## Pb4SSe2Te (space group R3m), -1.5% biaxial strain in the (11-20) plane
r2SCANh results
calculated bandgap: 0.92 eV

## SnAlTa (space group Imma)
GGA-PBEsol results
atomic volume: 22.3 Å³/atom

## CoCu2Br4 (space group I-42m)
SevenNet-0 (machine-learned potential) results
G_Hill: 7.94 GPa
Young's modulus (Voigt–Reuss–Hill average): 21.26 GPa
C11: 26.31 GPa
C12: 17.45 GPa
C13: 20.38 GPa
C33: 31.14 GPa

## NiCo3La4Ca2 (space group Cm)
MACE-MPA-0 (machine-learned potential) results
remark: doubtful: it relaxed to a cell whose proportions differ from the given one's by over 8%
atomic volume: 26.6 Å³/atom

## NiMnTaTi (space group F-43m), -1% biaxial strain parallel to (001)
GGA-PBEsol results
atomic volume: 13.4 Å³/atom

## Cd3GeI8 (space group R-3m), -0.5% biaxial strain parallel to (0001)
r2SCAN+rVV10 results
E_strain: 0.295 meV/atom
average in-plane stress (σxx + σyy)/2 (tensile > 0): -0.266 GPa

## InCdAsS (space group R3m)
r2SCAN meta-GGA results
atomic volume: 27.0 Å³/atom

## Al2Hf (space group P6/mmm), in the YAl2 lattice
GGA-PBEsol results
electronic density of states near the Fermi level (within about 0.2 eV): 0.466 states/eV per atom
average Fermi velocity: 6.475 10⁵ m/s

## Al2In2PAsSb2 (space group Cm)
MACE-MPA-0 (machine-learned potential) results
bulk modulus K: 52 GPa

## AlVO4 (space group F-43m)
GGA-PBEsol results
G_Hill: 22.45 GPa
Young's modulus (Voigt–Reuss–Hill average): 62.54 GPa
C11: 115.9 GPa
C12: 88.00 GPa
C44: 30.91 GPa

## SnPbTe2 (space group P4/mmm)
PBE0 results
calculated bandgap: 1.14 eV

## MgSrSF2 (space group P4mm)
RPA@r2SCAN results
formation energy from the elements: -3.23 eV atom⁻¹